Simulation summary

We ran r2SCAN+rVV10 on a C atom (in CH3; bonded to 3 H, and to 2 Ru of the surface) of reacted SiMe3(NHSiMe3) (split into C5H16NSi2 (on Ru) and CH3 (on Ru)) on bare (110) face of RuAl (surface coverage 1.00 nm⁻²) (remark: other products may be lower) and found that its length of the shortest carbon–hydrogen bond is 1.09 Å, its longest C–H bond is 1.19 Å, its shortest C–Ru_surf bond distance is 2.21 Å, its length of the longest bond from carbon to surface ruthenium is 2.28 Å and its height along the surface normal, measured from the adsorbate-free slab's topmost heavy atom is 1.9 Å. When a C atom (bonded to 3 H and N; one of 6 alike) of intact adsorbed HfCp(NMe2)3 on bare (110) face of NiAl (surface coverage 1.08 nm⁻²) is calculated with r2SCAN+rVV10, the length of the shortest carbon–hydrogen bond is 1.09 Å, the longest C–H bond is 1.10 Å, the C-N bond distance is 1.48 Å and the height along the surface normal, measured from the adsorbate-free slab's topmost heavy atom is 3.1 Å. When a surface C atom (bonded to 3 H, and to Mo of the adsorbate; 1.0 Å below the adsorbate-free surface's top heavy atom) beside reacted MoF6 (split into CH3F5Mo (with CH3 from the slab, with no bond to the surface) and F (on Si)) on amorphous SiO2 with 2.1 OSiMe3 and 2.1 OH per nm² (surface coverage 0.69 nm⁻²) is calculated with r2SCAN+rVV10 (remark: one small patch, and a learned potential made the glass; the surface is metastable, as it has a lower form; other products may be lower), the length of the shortest carbon–hydrogen bond is 1.08 Å, the longest C–H bond is 1.09 Å and the C–Mo(ads) bond length is 2.13 Å. When a C atom (bonded to 3 H and N; one of 6 alike) of gaseous tris(dimethylamido)(methyl)tin (SnMe(NMe2)3) (isolated molecule) is calculated with r2SCAN+rVV10, the length of the shortest carbon–hydrogen bond is 1.09 Å, the longest C–H bond is 1.10 Å and the C-N bond distance is 1.45 Å. We ran r2SCAN+rVV10 on a C atom (in C8H24N4Ta; bonded to 3 H and N, and to Ti of the surface) of reacted Ta(NMe2)5 (split into C8H24N4Ta (on Si and Ti) and C2H6N (on Ti)) on clean C54-TiSi2(001) (surface coverage 0.64 nm⁻²) (remark: the thin slab distorts; the surface is metastable, as it has a lower form; other products may be lower) and found that its length of the shortest carbon–hydrogen bond is 1.10 Å, its longest C–H bond is 1.12 Å, its C-N bond distance is 1.44 Å, its C(adsorbate)-Ti(surface) bond distance is 2.64 Å and its height along the surface normal, measured from the adsorbate-free slab's topmost heavy atom is 2.5 Å. We ran r2SCAN+rVV10 on a C atom (in C9H24HfN3; bonded to 2 H, N and C; one of 3 alike) of the adsorbed product of the step O-H* + Hf(NEtMe)4 → O-Hf(NEtMe)3* + HNEtMe on bixbyite-phase In2O3(111) after hydroxylation, with 3.4 OH/nm² in bridging positions (surface coverage 0.56 nm⁻²) (remark: the product may have lower forms) and found that its length of the shortest carbon–hydrogen bond is 1.09 Å, its longest C–H bond is 1.10 Å, its C-N bond distance is 1.47 Å, its interatomic distance between bonded C atoms is 1.52 Å and its height along the surface normal, measured from the adsorbate-free slab's topmost heavy atom is 2.0 Å. We ran r2SCAN+rVV10 on a C atom (in C6H18HfN3; bonded to 3 H and N; one of 6 alike) of the adsorbed product of the step O-H* + HfCp(NMe2)3 → O-Hf(NMe2)3* + CpH on hydroxylated monoclinic HfO2(-111) surface (2.3 terminal OH/nm², 2.3 bridging OH/nm²) (surface coverage 0.76 nm⁻²) (remark: the product may have lower forms) and found that its length of the shortest carbon–hydrogen bond is 1.09 Å, its longest C–H bond is 1.10 Å, its C-N bond distance is 1.45 Å and its height along the surface normal, measured from the adsorbate-free slab's topmost heavy atom is 4.0 Å. We ran r2SCAN+rVV10 on a C atom (in a molecule with no bond to the surface; bonded to 3 H and N; one of 2 alike) of intact adsorbed SiMe3(NMe2) on Si(100)-(2×1) with one OH and one H coadsorbed on each dimer in a non-alternating arrangement along the row (surface coverage 0.85 nm⁻²) and found that its length of the shortest carbon–hydrogen bond is 1.09 Å, its longest C–H bond is 1.10 Å, its C-N bond distance is 1.46 Å and its height along the surface normal, measured from the adsorbate-free slab's topmost heavy atom is 2.1 Å. We ran r2SCAN+rVV10 on a C atom (in CH3; bonded to 3 H, and to Al of the surface) of reacted SiMe3(OH) (split into C2H7OSi (on Al and O) and CH3 (on Al)) on clean α-Al2O3(0001) surface (surface coverage 0.73 nm⁻²) (remark: other products may be lower) and found that its length of the shortest carbon–hydrogen bond is 1.09 Å, its longest C–H bond is 1.10 Å, its C(adsorbate)-Al(surface) bond distance is 1.97 Å and its height along the surface normal, measured from the adsorbate-free slab's topmost heavy atom is 2.6 Å. When a C atom (bonded to 2 H, and to 3 Ir of the surface) of intact adsorbed CH2 on Ir(111), with a quarter layer of O in fcc hollows (2×2) (coverage 0.98 per nm²) is calculated with r2SCAN+rVV10 (remark: partly dissociated, with a bond stretched by over 18%; at best metastable, as a reacted form is lower), the length of the shortest carbon–hydrogen bond is 1.09 Å, the longest C–H bond is 1.28 Å, the shortest C–Ir_surf bond distance is 2.01 Å, the length of the longest bond from carbon to surface iridium is 2.18 Å and the height along the surface normal, measured from the adsorbate-free slab's topmost heavy atom is 0.2 Å. When a C atom (in C2H6N; bonded to 3 H and N; C-N 1.46 Å) of the adsorbed product of the step Ti(NMe2)4 → Ti(NMe2)3* + NMe2* on Ru(0001), with a quarter layer of O in hcp hollows (2×2) (coverage 0.99 per nm²) is calculated with r2SCAN+rVV10 (remark: the product may have lower forms), the length of the shortest carbon–hydrogen bond is 1.10 Å, the longest C–H bond is 1.12 Å and the height along the surface normal, measured from the adsorbate-free slab's topmost heavy atom is 1.3 Å. When a C atom (in C3H7Cl2Si; bonded to 2 H, C and Si) of reacted Si(nPr)Cl3 (split into C3H7Cl2Si (on O) and Cl (on Mo)) on 0.5 ML O(3-fold hollow)/Mo(110)-(2×1) (surface coverage 0.89 nm⁻²) is calculated with r2SCAN+rVV10 (remark: other products may be lower), the length of the shortest carbon–hydrogen bond is 1.09 Å, the longest C–H bond is 1.10 Å, the interatomic distance between bonded C atoms is 1.53 Å, the C-Si bond distance is 1.85 Å and the height along the surface normal, measured from the adsorbate-free slab's topmost heavy atom is 2.7 Å. We ran r2SCAN+rVV10 on a C atom (bonded to 3 H and O; one of 4 alike) of intact adsorbed Hf(OMe)4 on bare W(110) (coverage 0.88 per nm²) and found that its length of the shortest carbon–hydrogen bond is 1.09 Å, its longest C–H bond is 1.10 Å, its C-O bond distance is 1.42 Å and its height along the surface normal, measured from the adsorbate-free slab's topmost heavy atom is 3.2 Å. When a C atom (bonded to 3 H and Si; one of 3 alike) of intact adsorbed SiMe3(NMe2) on bare Rh(111) surface (surface coverage 1.01 nm⁻²) is calculated with r2SCAN+rVV10, the length of the shortest carbon–hydrogen bond is 1.09 Å, the longest C–H bond is 1.10 Å, the C-Si bond distance is 1.86 Å and the height along the surface normal, measured from the adsorbate-free slab's topmost heavy atom is 3.1 Å. When a C atom (in C4H10Al; bonded to 2 H, C and Al; C-C 1.53 Å, C-Al 2.03 Å) of reacted AlEt3 (split into C4H10Al (on Co) and C2H5 (on Co)) on bare Co(0001) surface (surface coverage 1.19 nm⁻²) is calculated with r2SCAN+rVV10 (remark: other products may be lower), the length of the shortest carbon–hydrogen bond is 1.10 Å, the longest C–H bond is 1.11 Å and the height along the surface normal, measured from the adsorbate-free slab's topmost heavy atom is 2.7 Å. When a C atom (in CH3; bonded to 3 H, and to Al of the surface; one of 2 alike) of reacted GaMe3 (split into CH3Ga (on Al and N) and 2 × CH3 (on Al)) on bare (10-10) face of AlN (surface coverage 1.08 nm⁻²) is calculated with r2SCAN+rVV10 (remark: other products may be lower), the length of the shortest carbon–hydrogen bond is 1.09 Å, the longest C–H bond is 1.10 Å, the C(adsorbate)-Al(surface) bond distance is 1.99 Å and the height along the surface normal, measured from the adsorbate-free slab's topmost heavy atom is 2.1 Å. We ran r2SCAN+rVV10 on a C atom (in CH3; bonded to 3 H, and to N of the surface) of reacted CH2 (turned into CH3 (with H from the slab, on N)) on β-Si3N4(0001) with 6.0 NH2 and 6.0 NH per nm² (coverage 0.67 per nm²) (remark: other products may be lower) and found that its length of the shortest carbon–hydrogen bond is 1.09 Å, its longest C–H bond is 1.10 Å, its C(adsorbate)-N(surface) bond distance is 1.46 Å and its height along the surface normal, measured from the adsorbate-free slab's topmost heavy atom is 1.3 Å. When a C atom (in C9H24HfN3; bonded to 3 H and N; one of 3 alike) of the adsorbed product of the step Hf(NEtMe)4 → Hf(NEtMe)3* + NEtMe* on bare (100) face of TiN (surface coverage 0.86 nm⁻²) is calculated with r2SCAN+rVV10 (remark: the product may have lower forms), the length of the shortest carbon–hydrogen bond is 1.09 Å, the longest C–H bond is 1.10 Å, the C-N bond distance is 1.47 Å and the height along the surface normal, measured from the adsorbate-free slab's topmost heavy atom is 2.8 Å.